Calculated properties

Hf2IrSi2 (100) (space group P4/mbm), 9.3 Å film / rev-vdW-DF2 (remark: doubtful) / electronic DOS in a window of about ±0.2 eV centered on the Fermi energy: 0.368 states/eV per atom
Ti4Nb3Pt2 (space group P-3m1), (10-10) surface, 7.7 Å film / PBEsol / electronic DOS in a window of about ±0.2 eV centered on the Fermi energy: 0.946 states/eV per atom
Mg3Nb6O11 (space group P-3m1), Br_{O} (next to 1 Mg and 3 Nb), 1 in 22 / SevenNet-l3i5 (machine-learned potential) / energy of substitution: 3.25 eV
CaH2F4 (010) (space group Fddd), 12.6 Å film / MS-B86bl / ionization potential (IP): 8.59 eV
BaSnS3 (space group P4mm) / r2SCAN / cell parameter a: 4.764 Å / lattice constant c: 6.144 Å / density ρ: 4.194 g/cm^3 / average nearest-neighbor distance: 2.609 Å / mean Sn–neighbor distance (6 nearest neighbors): 2.720 Å [measured: BaSnS3 (monoclinic): density = 4.14 g/cm³ (experimental)]
Sb3Te2 (space group R-3m), (10-11) surface, 10.9 Å film / HSE06 / calculated VBM–CBM gap: 0.00 eV
GeSi3 (space group Pm), neutral Si vacancy (site 11 of 12), 32-atom cell, Ge-rich / HSE06 (remark: doubtful: it includes the strain energy of another functional's geometry) / formation enthalpy: 4.03 eV
PbSbO2I, (110) film, about 11 Å thick (on the ordered crystal's own axes), with Br for the outermost I / HSE06 / ionization potential (IP): 6.40 eV